In experiments on GaN (zincblende, F-43m) at ambient pressure, the band gap is 3.24 eV (300 K, direct). With HSE, we obtain for zinc-blende gallium(III) nitride (pressurized to 3 GPa) a calculated smallest direct gap of 3.111 eV.
Calculations on AgCsSe (P4/nmm) with DFT-LDA yield a calculated smallest direct gap of 0.677 eV.
Calculations on Ca<sub>2</sub>SiF<sub>8</sub> (C2/m) (keeping the Sr<sub>2</sub>SiF<sub>8</sub> lattice) with AM05 yield a calculated smallest direct gap of 6.805 eV.
With SCAN, we obtain for SnHf2SiO8 (P2/m) (on the lattice of SnGe2SiO8) a calculated smallest direct gap of 3.857 eV.